Calculated properties

crystal, symmetry, system, method, remark, result, measured
MgScPt, Pnma, -, DFT (PBEsol), -, K_0 95 GPa, -
SiAs2 (silicon diarsenide), -, 2D form, DFT (PBEsol), -, IP 5.13 eV, -
Cs2AgVS4, Fddd, "vanadium-site Ti (Ti_V), 1 out of 4", MACE-MPA-0 (machine-learned potential), -, substitution energy -0.60 eV, -
MgNi2Al, Fm-3m, -, r2SCAN-L, -, density of states within about 0.4 eV of the Fermi energy 0.560 states/eV per atom, -
ZnHfN2, I-42d, "neutral Hf-on-Zn antisite defect (Hf_Zn), 32-atom supercell", hybrid DFT (HSE06), "doubtful: the moment doesn't fit the electron count, so bands are partly filled on this k-mesh", calculated widest band gap in the vicinity of the Fermi level 2.595 eV; calculated energy gap between occupied and unoccupied states 0.000 eV; net magnetic moment of the simulation cell (spin only) 1.75 μB; maximum spin magnetic moment on a single atom 0.127 μB, -
TiIr2Ga, I4/mmm, "(100) surface plane, 6.1 Å thick film", BLYP, doubtful: it includes the strain energy of another functional's geometry, specific surface energy 1.55 J/m^2, -
In3GaS4, P2/m, "S-site Te (Te_S) (site 1 of 4), 1 out of 16", vdW-DF-C09, doubtful: it includes the strain energy of another functional's geometry, substitution energy 1.23 eV, -
Ba3SiS2O3, R3m, -, DFT (r2SCAN), doubtful, orientationally averaged effective hole mass (harmonic average) 0.870 mₑ, -
Ga5AlAs2Sb4, Pm, "Al-site Hg (Hg_Al), 1 out of 4", DFT (r2SCAN), doubtful, substitution energy 1.33 eV, -
gamma-trititanium pentoxide, -, "O-site B (B_O) (site 1 of 3), 1 out of 20", DFT (PBEsol), -, density of states within about 0.4 eV of the Fermi energy 0.531 states/eV per atom, -
Sr4IrO6, R-3c, "As substituting for O, 1 in 24", hybrid DFT (HSE06), -, calculated energy gap between occupied and unoccupied states 1.063 eV; net magnetic moment of the simulation cell (spin only) 3 μB; maximum spin magnetic moment on a single atom 0.562 μB, -
Hf3C2N, P-3m1, "neutral N vacancy, 54-atom cell", DFT (r2SCAN), -, mean outward NN displacement Δr around the defect 0.066 Å; maximum atomic displacement in the host lattice 0.070 Å, -
CsAuTeSe2, C2/c, -, OFR2, -, electron effective mass 0.46 mₑ, -
In5Ga2P2As5, Cm, "Ge substituting for P (next to 1 Ga and 3 In), 1 in 6", optPBE-vdW, doubtful: it includes the strain energy of another functional's geometry, substitution energy 1.33 eV, -
Hf2CN, R3m, "neutral missing Hf atom (V_Hf) (next to 1 C and 3 N), 28-site supercell, all Δμ = 0 relative to the elemental phases", DFT (PBEsol), doubtful: the cell isn't fully relaxed, ΔE_f 4.35 eV, -
ZnTe, P42/mnm, "(100) surface, 7.4 Å film", DFT (r2SCAN), -, calculated bandgap energy 1.26 eV, "bulk ZnTe (sphalerite, F-43m): band gap 2.25 eV (at Γ)"
Hf5NbN6, R32, "neutral Nb-on-Hf antisite defect (Nb_Hf) (site 2 of 2), 48-site supercell, all Δμ = 0 relative to the elemental phases", MS-B86bl, doubtful: it includes the strain energy of another functional's geometry, ΔE_f 1.42 eV, -
SrRh2O6, P-31m, "neutral interstitial Sr (Sr_i), 27-atom supercell", WC, -, density of states within about 0.4 eV of the Fermi energy 0.689 states/eV per atom; spin polarization P close to the Fermi level -8.95 %; net magnetic moment of the simulation cell (spin only) 6.776 μB; maximum spin magnetic moment on a single atom 0.619 μB, -
IrB2, Pmmn, "(100) surface, 6.3 Å film", DFT (PBEsol), -, electron work function 5.17 eV, -
CaBi2O4, R-3m, "sheet, 2 layers", hybrid DFT (HSE06), -, calculated bandgap energy 3.24 eV, -
Ir4CuAl5, P4/mmm, "(110) surface plane, 8.4 Å thick film", rev-vdW-DF2, -, density of states within about 0.2 eV of the Fermi energy 0.393 states/eV per atom, -
RbLi2InCl6, R-3, "neutral interstitial In (In_i), 30-site supercell, all Δμ = 0 relative to the elemental phases", hybrid DFT (HSE06), -, ΔE_f 1.49 eV, -
Ni5GaBi, P4/mmm, "Bi-site Sn (Sn_Bi), 1 out of 4", DFT (r2SCAN), -, substitution energy -0.62 eV, -
PdTe2, P-3m1, -, HSE12s, -, density of states within about 0.4 eV of the Fermi energy 0.359 states/eV per atom, -
Cd4ZnSTe4, R3m, -, PET-OMAD-S (machine-learned potential), -, volume 31.0 Å3/atom, -
GaBP2, P3m1, -, hybrid DFT (HSE06), -, calculated minimum direct band gap 1.285 eV, -
BeHg3S4, Amm2, -, PET-OMat-S (machine-learned potential), -, volume 23.3 Å3/atom, -
In2GaAl3P6, Pm, "In-site Sn (Sn_In) (site 2 of 2), 1 out of 4", DFT (r2SCAN), -, substitution energy 1.53 eV, -
Sr2Ca3LaTe6, C2/m, -, vdW-DF2, -, density of states within about 0.4 eV of the Fermi energy 0.463 states/eV per atom, -
MgLaY, -, "(100) thin film, ~8 Å thick, outermost Mg replaced by Cd", DFT (PBEsol), -, mean NN distance 3.221 Å; z_max − z_min of the atomic positions 5.447 Å; substituent–host NN distance in the slab 3.085 Å, -
Ti2N2Se, C2/m, -, PET-OMat-S (machine-learned potential), -, volume 13.1 Å3/atom, -
Al2Ge2O7, C2/c, "(001) surface plane, 4.6 Å thick film", DFT (r2SCAN), -, IP 6.85 eV, -